Simulation summary

r2SCAN + spin-orbit coupling run on orthorhombic CdSSe4Zn4 in Imm2, No. 44 finished: intrinsic Seebeck coefficient along the a axis at 900 K = -615 μV K⁻¹, Seebeck coefficient S_b of the undoped material at 900 K = -712 μV K⁻¹, intrinsic S_cc(900 K) = -653 μV K⁻¹